Within r²SCAN, RhLa2Ge3 in P6/mmm is found to have a magnetic moment per atom of 0.00 μB per atom.
In2Sc3Te6 in C2/m was studied in r²SCAN, where its rigidity modulus equals 22 GPa and its modulus of elasticity equals 54 GPa.
ilmenite-type MnGeO3 in R-3 (start: HSE06) was studied in spin-polarised G0W0 from HSE06, where its energy of the lowest unoccupied d state relative to the CBM (G0W0 on HSE06) equals 2.51 eV.
NbAs2 in C2/m was studied in G0W0 from HSE06 with spin-orbit coupling, where its classification margin from one-shot GW equals 0.31 eV.
B19 TiPd in Pmma was studied in r²SCAN, where its calculated VBM–CBM gap equals 0.00 eV.
LiTiVO4 in Imma was studied in r²SCAN+U, where its bulk elastic modulus equals 130 GPa.
Within r²SCAN, an IrZr4(110) slab in I4/m is found to have a surface energy of 1.64 J/m².
IrY3O in Cmcm was studied in r²SCAN, where its rigidity modulus equals 40.9 GPa and its modulus of elasticity equals 108 GPa.
Within r²SCAN, GaSc3 in P6_3/mmc is found to have a ρ of 4.03 g cm⁻³, an energy relative to competing phases of 27 meV atom⁻¹, a cohesive energy per atom of 4.11 eV atom⁻¹ and a DOS at the Fermi level of 0.72 per eV per atom.
L21 InAu2Sc was studied in r²SCAN, where its enthalpy of formation equals -0.69 eV atom⁻¹.
Within r²SCAN, the (101) surface of Be2SnGeP4 in I-4 is found to have a surface energy of 1.05 J/m².
Sn3BaS4 in Pm was studied in the RPA on formation and cohesion (on r²SCAN's orbitals) (remark: from white Sn), where its ACFDT-RPA formation energy equals -0.99 eV atom⁻¹.
CuRuO4 in Pnc2 was studied in r²SCAN, where its volume per atom equals 10.0 Å^3/atom.
strontium metaniobate in C2/c was studied in r²SCAN, where its magnetic moment per atom equals 0.00 μB per atom.
V4TlO8 in Cm was studied in r²SCAN+U, where its calculated minimum direct band gap equals 0.54 eV.
Within r²SCAN, PtMn3 in P6_3/mmc is found to have a bulk elastic modulus of 120 GPa. Experimentally, PtMn3 (Pm-3m) has a bulk modulus of 111 GPa.
GaNi5P in P4/mmm was studied in r²SCAN, where its bulk elastic modulus equals 207 GPa.
Within the relaxation of a second structure type (r²SCAN), antifluorite dirubidium oxide is found to have a ΔEg^DFT (initial phase → rutile phase) of -1.33 eV and a volumetric change ΔV/V on conversion to the rutile-type polymorph of 18.0 %.
a Tl2RbGeS3(110) slab in C2/m was studied in r²SCAN+rVV10, where its surface energy equals 0.26 J/m².
Within G0W0 from HSE06, Ge3Se4 in P2_12_12_1 (start: HSE06) is found to have a minimum direct G0W0 band gap (HSE06 starting point) of 2.37 eV and a minimum direct gap minus fundamental gap (G0W0 on HSE06) of 0.14 eV.
Within r²SCAN, FeScGe2 in Pbam is found to have a maximum on-site magnetic moment of 2.39 μB, a volume magnetization μ0M of 0.00 T, a magnitude of the spin polarisation of the Fermi-level density of states of 0.00 % and a FM stabilisation energy against the most favourable competing order of -33 meV per magnetic atom.
Within r²SCAN, a Be2GeSiN4(110) slab in I-4 is found to have a surface energy of 2.51 J/m².
Within r²SCAN, Th5AsS4 in Immm is found to have a calculated VBM–CBM gap of 0.00 eV.
Within r²SCAN, RuMgLaSrO6 in Pc is found to have a maximum on-site magnetic moment of 1.54 μB, a volume magnetization μ0M of 0.00 T and a FM stabilisation energy against the most favourable competing order of -30 meV per magnetic atom.